Simulation summary

TiPt2Al, (110) slab, ~8 Å thick; DFT-PBEsol; lattice parameter along the a axis 4.002 Å; length of lattice vector b 7.275 Å; nearest-neighbor distance averaged over all atoms 2.621 Å; distance between the outermost atomic planes 6.488 Å
In3GaSe4 in No. 156, Pb replacing Ga, 1 out of 4; DFT (LDA) (remark: doubtful: the moment doesn't fit the electron count, so bands are partly filled on this k-mesh); calculated energy gap between occupied and unoccupied states 0.000 eV
Ru3B in No. 63, (1 1 0) face, 8.0 Å thin film; DFT-PBEsol; N(E) within ~0.2 eV of E_F 1.069 states/eV per atom
Pt5Se8Te2 in No. 164, S replacing Se (site 3 of 4), 1 out of 24; HSE06+D3(BJ); N(E) within ~0.4 eV of E_F 0.226 states/eV per atom